Simulation summary

| crystal | system | functional | remark | quadrupole coupling C_Q of ¹⁷O [MHz] |
|---|---|---|---|---|
| InGaZnO4 (amorphous, low density, 5.24 g/cm³) | O atom (bonded to 1 Ga and 2 Zn; 3.22 Å from the defect) at an O vacancy holding one H (charge -1; as H on metal; the missing O was bonded to 1 In, 1 Ga and 1 Zn; nearest metals In at 1.5 Å, Ga at 1.7 Å, Zn at 1.9 Å, Zn at 3.4 Å and Zn at 3.4 Å) | HSE06 on r2SCAN geometries | such values missed their lab check; a learned potential made the glass; metals trap two of the electrons, and in HSE06 such forms are almost never as stable as charge +1 | 4.12 |